DFT results

clean Ru(0001) surface, H2O adsorbed on a full inhibitor layer of butylamine (bound by BuNH2 → C4H10N* + ½ H2; 2.5 per nm²), lateral cell area: 1.57 nm² by optB88-vdW//r²SCAN+rVV10 (remark: r2SCAN+rVV10 missed its lab check on layers' densities and losses) → molecular adsorption energy (negative if bound) -0.65 eV